First-principles data

With GGA-PBEsol, we obtain for Ir/Mo(211) (single adatom) (remark: the same calculation in r2SCAN+rVV10 missed its lab check on barriers) a minimum activation energy for surface diffusion by hopping of 0.592 eV, a second-lowest directional hopping barrier for surface diffusion of 1.777 eV and an adatom–surface atom exchange barrier, E_ex of 1.349 eV.

With r2SCAN-D4//ωB97X-D3(BJ), we obtain for the gas-phase dissociation CoCl2(PMe3) → CoCl2 + PMe3 (remark: not checked against measurements) a bond strength (BDE, 0 K) of 1.48 eV.